Simulation summary

Calculations on gaseous SnHF2 (name: difluorohydridotin) with binary-encounter-Bethe (BEB) theory on Hartree-Fock orbitals with an ωB97M-V threshold (remark: not checked against measurements) yield a σ_ion (total, electron impact, 70 eV) of 5.31 Å², a σ_ion (total, electron impact, 100 eV) of 5.43 Å², a σ_ion (total, electron impact, 200 eV) of 4.67 Å², a σ_ion (total, electron impact, 500 eV) of 2.94 Å² and a σ_ion (total, electron impact, 1000 eV) of 1.84 Å².
Calculations on off-center C_Al in Al3 Ni2 (space group No. 164) (Al site, Wyckoff position 2d) with LAK + defect scattering theory (remark: not checked against measurements) yield a direction-averaged residual resistivity per atomic percent in the dilute limit of 15.6 μΩ cm per at.%.
With LAK on r²SCAN geometries, we obtain for P-doped SiGe (F-43m, 6.25% of Ge sites substituted, 1.5×10²¹ cm⁻³) (ordered alloy, neutral dopants in a periodic supercell, undoped r2SCAN lattice parameters, without SOC) (remark: not checked against measurements) a Fermi energy referenced to the CBM (RBA, dopant-free host, same electron density) of 0.348 eV and a N(E_F) of the undoped host with rigid bands filled to the same electron concentration of 7e+21 per eV per cm³.
Calculations on the gas-phase dissociative electron attachment e⁻ + SiEtF3 → SiF3⁻ + C2H5 with CCSD(T)//ωB97X-D3(BJ) (remark: not checked against measurements) yield a thermodynamic threshold (T = 0 K) of 1.81 eV.
With r²SCAN, we obtain for an O atom (bonded to 4 In; 3.59 Å from the defect) at interstitial H (charge -1; as a hydroxyl; nearest metals Zn at 2.3 Å, Zn at 2.4 Å, In at 2.5 Å, In at 2.7 Å and In at 3.3 Å) in amorphous 2:1:2 indium-gallium-zinc oxide (remark: not checked against measurements; a learned potential made the glass; metals trap two of the electrons, and in HSE06 such forms are almost never as stable as charge +1; includes a lasting rearrangement of the glass; without the cell's charged background, about 0.2 eV higher per unit of positive charge; with the core hole its sign may differ) an O 1s XPS binding energy shift (initial-state approximation) referenced to the mean of all O sites in the defect-free film of -0.14 eV and an initial-state oxygen 1s core-electron binding energy minus that of the same atom without the defect of -0.49 eV.
Calculations on an O atom (neighbours Ga at 1.83 Å (which has 4 O), Zn at 1.94 Å (4 O), In at 2.18 Å (5 O)) in amorphous 1:3:6 indium-gallium-zinc oxide (undefected host, quenched structure no. 3) with HSE06 ΔSCF on r²SCAN geometries (remark: not checked against measurements; a learned potential made the glass) yield a XPS chemical shift ΔE_b of the O 1s level relative to its mean in the defect-free film of -0.15 eV.
With r²SCAN, we obtain for a freestanding (0001) thin film (t = 0.85 nm) of elemental ruthenium (space group No. 194) (4 atomic layers thick, [1-100] transport direction, T = 300 K) (remark: not checked against measurements) a ballistic conductance per unit width at E − E_F = -0.2 eV of 19.9 G₀/nm, a ballistic conductance per unit width at E − E_F = -0.1 eV of 19.3 G₀/nm, a ballistic conductance per unit width at E − E_F = +0.1 eV of 19.3 G₀/nm and a ballistic conductance per unit width at E − E_F = +0.2 eV of 17.2 G₀/nm.
With r²SCAN+rVV10, we obtain for a free-standing (211) slab of antipolar orthorhombic (Pbca) HfO2 with 5 cation layers (10.0 × 5.2 × 5.0 Å cell setting, -1.5% equibiaxial strain, adsorbate-free) (remark: not checked against measurements) an average bond length d_avg in cation layer 1 from the surface (mean of both sides of the slab) of 2.101 Å, an average bond length d_avg in cation layer 2 from the surface (mean of both sides of the slab) of 2.120 Å and an average bond length d_avg in cation layer 3 from the surface (mean of both sides of the slab) of 2.120 Å.
With HSE06 on r²SCAN geometries, we obtain for slip by 1/2[1-10] on (111) in GaP (space group F-43m) (in the shuffle set, under 3% tensile strain along the plane's normal, counting the work against that constant stress) (remark: not checked against measurements) an unstable stacking fault energy γ_usf with in-plane relaxation also allowed of 1472 mJ/m².
Calculations on the gas-phase dissociative electron attachment e⁻ + MgH(NHMe) → Mg(NHMe) + H⁻ with B2GP-PLYP-D3(BJ)//ωB97X-D3(BJ) (remark: not checked against measurements) yield a thermodynamic threshold (T = 0 K) of 2.36 eV.
With r²SCAN+rVV10, we obtain for a 4-atom aluminum nucleus on the clean MgO(100) surface (most stable 3D or vertical isomer) a d_min(Al-Al) in the cluster of 2.58 Å, a nearest-neighbour distance to surface O of 1.95 Å, a sum of the Hirshfeld spin moments of the cluster atoms of 0.0 Bohr magnetons and an energy to detach the cluster from the support with its shape held frozen (positive if bound) of 3.34 eV.
With a mean-field microkinetic model on r²SCAN+rVV10//rev-vdW-DF2 (worse than guessing on published processes), we obtain for thermal ALD of NiSi2 on Si-terminated NiSi2(111) from Ni(CH2CHCH2)Cp, then SiH2I2 (doses: 10 Pa for 2 s then 100 Pa for 10 s, with 5 s purges) (remark: this model missed its lab check; growth from the precursor alone may be false; the model has no sink for the precursor's carbon, so any that stays limits growth; some by-products' volatility is assumed; no growth of NiSi2, with solid C favoured; that may be false, as this functional puts deposition too far uphill) a net Ni gain per ALD cycle at a substrate temperature of 200 °C of 0.00 atoms/nm² and a net Si gain per ALD cycle at a substrate temperature of 200 °C of 0.00 atoms/nm².